DFT results

When the (0 0 1) surface plane of Sn$_5$Al$_3$Ir$_8$Ta$_8$Li$_3$ (Pmm2, No. 25) is calculated with PBEsol (remark: may be polar), the surface energy is 2.46 J/m².
We ran r2SCAN+rVV10 on the (1 0 0) surface plane of AlGa$_{11}$O$_{18}$ (Cm, No. 8) and found that its surface energy is 0.88 J/m².